Calculated properties

formula; symmetry; case; method; remark; result
HfSnPtS6; P312, trigonal; 2D slab, layer count 2; r2SCAN+rVV10; -; "mean nearest-neighbor separation 2.440 Å; z_max − z_min of the atomic positions 8.836 Å; mean interlayer distance 6.001 Å"
MnP-type WP; Pnma; (010) surface, 9.7 Å film; DFT-r2SCAN; -; "mean nearest-neighbor separation 2.394 Å; extent of the slab's atomic coordinates along the surface normal 8.305 Å; shortest nearest-neighbor distance 2.312 Å"
Sn3Se4; C2/m, monoclinic; (0 0 1) slab, film thickness 6.2 Å; DFT-r2SCAN; -; "mean nearest-neighbor separation 2.646 Å; extent of the slab's atomic coordinates along the surface normal 4.934 Å; shortest nearest-neighbor distance 2.467 Å"
LiO3; Imm2, orthorhombic; (0 1 0) slab, film thickness 12.4 Å; DFT-r2SCAN; -; "mean nearest-neighbor separation 1.507 Å; extent of the slab's atomic coordinates along the surface normal 11.95 Å; shortest nearest-neighbor distance 1.304 Å"
Mg2YPd; Cmcm, orthorhombic; (0 0 1) slab, film thickness 12.4 Å; DFT-r2SCAN; -; "mean nearest-neighbor separation 2.780 Å; extent of the slab's atomic coordinates along the surface normal 11.37 Å; shortest nearest-neighbor distance 2.666 Å"
Sc2Te3; P21/m, monoclinic; (0 1 0) slab, film thickness 10.1 Å; DFT-HSE06; -; "mean nearest-neighbor separation 2.782 Å; extent of the slab's atomic coordinates along the surface normal 9.211 Å; shortest nearest-neighbor distance 2.677 Å"
NaAuI3; C2/m, monoclinic; (0 1 0) slab, film thickness 8.1 Å; DFT-r2SCAN; -; "mean nearest-neighbor separation 2.723 Å; extent of the slab's atomic coordinates along the surface normal 7.068 Å; shortest nearest-neighbor distance 2.584 Å"
Ba3Zn4Ge2; C2/m; (010) surface, 4.4 Å film; DFT-r2SCAN; -; "mean nearest-neighbor separation 2.725 Å; extent of the slab's atomic coordinates along the surface normal 2.656 Å; shortest nearest-neighbor distance 2.370 Å"
MgHfAs2; -; (11-20) film, about 8 Å thick (on the ordered crystal's own axes), with Sb for the outermost As; DFT-PBEsol; -; "mean nearest-neighbor separation 2.679 Å; z_max − z_min of the atomic positions 6.955 Å; nearest-neighbor distance between a substituted site and the rest of the film 2.796 Å"
Au2SbTe; R-3m, rhombohedral; (11-20) slab, film thickness 6.1 Å; DFT-r2SCAN; -; "mean nearest-neighbor separation 2.749 Å; extent of the slab's atomic coordinates along the surface normal 4.043 Å; shortest nearest-neighbor distance 2.707 Å"
Rh3Al4; R-3m, rhombohedral; (0001) slab, film thickness 20.2 Å; DFT-r2SCAN; -; "mean nearest-neighbor separation 2.508 Å; extent of the slab's atomic coordinates along the surface normal 18.42 Å; shortest nearest-neighbor distance 2.480 Å"
Ba2Pt3; Cmce, orthorhombic; (1 1 0) slab, film thickness 7.3 Å; DFT-r2SCAN; -; "mean nearest-neighbor separation 2.792 Å; extent of the slab's atomic coordinates along the surface normal 6.646 Å; shortest nearest-neighbor distance 2.596 Å"
InAuCuBi; P3m1, trigonal; (11-20) slab, film thickness 8.7 Å; DFT-r2SCAN; -; "mean nearest-neighbor separation 2.676 Å; extent of the slab's atomic coordinates along the surface normal 6.842 Å; shortest nearest-neighbor distance 2.598 Å"
W7Ni6; R-3m, rhombohedral; (10-11) slab, film thickness 12.2 Å; DFT-r2SCAN; -; "mean nearest-neighbor separation 2.467 Å; extent of the slab's atomic coordinates along the surface normal 11.58 Å; shortest nearest-neighbor distance 2.286 Å"
Hf10Ga6N; P-31m, trigonal; (10-11) slab, film thickness 8.7 Å; DFT-r2SCAN; -; "mean nearest-neighbor separation 2.527 Å; extent of the slab's atomic coordinates along the surface normal 7.847 Å; shortest nearest-neighbor distance 2.116 Å"
zinc-blende AlAs; F-43m; (110) surface, 8.0 Å film; DFT-r2SCAN; -; "mean nearest-neighbor separation 2.429 Å; extent of the slab's atomic coordinates along the surface normal 6.477 Å; shortest nearest-neighbor distance 2.419 Å"
Zr3IrRh2Zn3; P-62m, hexagonal; (10-10) slab, film thickness 18.8 Å; DFT-r2SCAN; -; "mean nearest-neighbor separation 2.639 Å; extent of the slab's atomic coordinates along the surface normal 16.91 Å; shortest nearest-neighbor distance 2.579 Å"
SrMn2C2; I4/mmm; (100) surface, 5.3 Å film; DFT-r2SCAN; doubtful; "mean nearest-neighbor separation 2.109 Å; extent of the slab's atomic coordinates along the surface normal 3.551 Å; shortest nearest-neighbor distance 1.851 Å"
AsP; C2/m, monoclinic; 2D slab, layer count 5; rVV10; -; "mean nearest-neighbor separation 2.348 Å; z_max − z_min of the atomic positions 17.97 Å; mean interlayer distance 4.138 Å"
Sn2Te3; R-3m, rhombohedral; 2D slab, layer count 3; r2SCAN+rVV10; -; "mean nearest-neighbor separation 2.983 Å; z_max − z_min of the atomic positions 28.13 Å; mean interlayer distance 10.41 Å"
Pd3Te2; -; slab cut parallel to the (010) plane, approx. thickness 11 Å, S instead of the outermost Te; DFT-PBEsol; -; "mean nearest-neighbor separation 2.418 Å; z_max − z_min of the atomic positions 7.906 Å; nearest-neighbor distance between a substituted site and the rest of the film 2.276 Å"
PdAu; -; slab cut parallel to the (100) plane, approximately 9 Å in thickness, {0001}-oriented in the parent hexagonal frame, copper in place of the outermost gold; DFT-PBEsol; -; "mean nearest-neighbor separation 2.661 Å; z_max − z_min of the atomic positions 6.806 Å; nearest-neighbor distance between a substituted site and the rest of the film 2.623 Å"
Sc5TiIn6; Immm, orthorhombic; (0 0 1) slab, film thickness 13.3 Å; DFT-r2SCAN; -; "mean nearest-neighbor separation 3.081 Å; extent of the slab's atomic coordinates along the surface normal 11.28 Å; shortest nearest-neighbor distance 3.021 Å"
Ti3FeIr2; P4/mmm, tetragonal; (1 0 1) slab, film thickness 11.2 Å; DFT-r2SCAN; -; "mean nearest-neighbor separation 2.524 Å; extent of the slab's atomic coordinates along the surface normal 10.33 Å; shortest nearest-neighbor distance 2.351 Å"
Mn2Fe3Ni2; C2/m, monoclinic; (1 0 0) slab, film thickness 9.9 Å; DFT-PBEsol; "not the ground state; doubtful"; "mean nearest-neighbor separation 2.390 Å; extent of the slab's atomic coordinates along the surface normal 9.080 Å; shortest nearest-neighbor distance 2.360 Å"
TiPd3; I4/mmm, tetragonal; (1 0 0) slab, film thickness 9.7 Å; DFT-r2SCAN; -; "mean nearest-neighbor separation 2.666 Å; extent of the slab's atomic coordinates along the surface normal 7.861 Å; shortest nearest-neighbor distance 2.597 Å"
VWTaC3; P3m1, trigonal; (11-20) slab, film thickness 4.6 Å; DFT-r2SCAN; -; "mean nearest-neighbor separation 2.074 Å; extent of the slab's atomic coordinates along the surface normal 3.252 Å; shortest nearest-neighbor distance 1.979 Å"
MoRuNi; P21/m, monoclinic; (0 1 0) slab, film thickness 10.6 Å; DFT-r2SCAN; -; "mean nearest-neighbor separation 2.526 Å; extent of the slab's atomic coordinates along the surface normal 8.362 Å; shortest nearest-neighbor distance 2.475 Å"
PdIn; P213, cubic; (0 0 1) slab, film thickness 10.4 Å; DFT-r2SCAN; -; "mean nearest-neighbor separation 2.706 Å; extent of the slab's atomic coordinates along the surface normal 8.700 Å; shortest nearest-neighbor distance 2.651 Å"
Ba3SiCl2; Immm, orthorhombic; (1 0 0) slab, film thickness 4.7 Å; DFT-r2SCAN; -; "mean nearest-neighbor separation 3.029 Å; extent of the slab's atomic coordinates along the surface normal 2.305 Å; shortest nearest-neighbor distance 2.967 Å"
NbRu3Ge2; P4/mmm; (101) surface, 8.6 Å film; DFT-r2SCAN; -; "mean nearest-neighbor separation 2.526 Å; extent of the slab's atomic coordinates along the surface normal 7.607 Å; shortest nearest-neighbor distance 2.466 Å"
In3As2Sb; Cmc21, orthorhombic; (1 1 0) slab, film thickness 13.0 Å; DFT-r2SCAN; -; "mean nearest-neighbor separation 2.651 Å; extent of the slab's atomic coordinates along the surface normal 12.85 Å; shortest nearest-neighbor distance 2.563 Å"